According to HISS, a vacant O site with 2 N occupying 2 adjacent O sites, near the amorphous Al2O3/amorphous InGaZnO4 interface (distance from interface 1 into the amorphous Al2O3: 1.2 Å) (remark: one site in one model; shallow levels aren't counted; includes a wider rearrangement of the stack; a more oxidized form may be more stable) has a stable charge with the Fermi level at the VBM of amorphous InGaZnO4 of 5 e.